First-principles data

Within PBEsol, Si: silicon with 2 P added and 3 Si removed, in charge state +1, structure db95b4 is found to have an energy change from the start of -0.81 eV.